Simulation summary

formula & symmetry & functional & result \\
\hline
monoclinic Y4Cu2Cd3 & P2/m & r2SCAN & shear elastic modulus 26 GPa; Young's modulus 68 GPa \\
Zr2Nb12N & P4mm & r2SCAN & shear elastic modulus 24 GPa; Young's modulus 70 GPa \\
Pd3P2Se6S2 & P-3m1 & r2SCAN+rVV10 & shear elastic modulus 10 GPa; Young's modulus 25 GPa \\
trigonal Li2NiO2 & P-3m1 & r2SCAN & shear elastic modulus 81 GPa; Young's modulus 202 GPa \\
orthorhombic CsBa5Ta3Nb3O18 & Pmm2 & r2SCAN & shear elastic modulus 105 GPa; Young's modulus 265 GPa \\
NaMgH3 & Pnma & r2SCAN & shear elastic modulus 20 GPa; Young's modulus 49 GPa \\
rhombohedral IrAlSi6 & R-3m & r2SCAN & shear elastic modulus 56 GPa; Young's modulus 142 GPa \\
trigonal MgCd2As2 & P-3m1 & r2SCAN+rVV10 & shear elastic modulus 24 GPa; Young's modulus 65 GPa \\
TlBiTe2 & R-3m & r2SCAN+rVV10 & shear elastic modulus 20 GPa; Young's modulus 51 GPa \\
W2HCl5 & Cm & r2SCAN+U+rVV10 & shear elastic modulus 12 GPa; Young's modulus 29 GPa \\
MgInAlS4 & I-4 & r2SCAN & shear elastic modulus 20 GPa \\
Pt2ZnGa2 & P-3m1 & r2SCAN & shear elastic modulus 48 GPa; Young's modulus 130 GPa \\